DFT results

Crystal, Symmetry, System, Theory, Remark, net μ_spin per cell [Bohr magnetons], Maximum local spin moment [Bohr magnetons]
HP2-SiS2, -, "Si-site Au (site 3 of 3), sublattice concentration 1/12", PBEsol, -, 1, 0.176
BiRhF6, "R-3, rhombohedral", "Rh-site Ru, sublattice concentration 1/4", r2SCAN+rVV10, -, 1, 0.729
TiIrCoSi, "F-43m, cubic", "Ti-site Mg, with 12.5% magnesium", r2SCAN, not the ground state, 14, 1.552
Ba3NiO4, "R-3c, rhombohedral", "Ba-site Rb, sublattice concentration 1/12", r2SCAN, -, 9, 1.517